Simulation summary

5-layer stack of BN in Ab Bc Ab Bc Ca stacking, sites lettered from the bottom, anions in capitals by rev-vdW-DF2 (remark: not checked against measurements; this method probably binds layers somewhat too strongly) -> interlayer binding energy per interface 21.32 meV/Å²